Calculated properties

PBE0 run on KYF4 in R-3m, (11-20) surface, 8.1 Å film finished: electron affinity (EA) = 0.6 eV
GGA-PBE run on ordered Ga₀.₆Al₀.₄P₀.₄As₀.₆ in Imm2, (1 0 0) facet, t_film = 8.0 Å (remark: doubtful: the k-points may have missed a band edge, or a crossing of bands) finished: electron affinity (EA) = 4.1 eV
SevenNet-l3i5 (machine-learned potential) run on TiCoSi in Pnma, (100) surface, 12.1 Å film finished: surface energy σ = 2.2 J m-2
LDA run on GeBiSbTe4 in P2/m, sheet, 2 layers finished: electron affinity (EA) = 4.4 eV